DFT results

Task: estimate the PBEsol result for TaVCo (No. 125).
Answer: atomic volume 13.7 Å^3/atom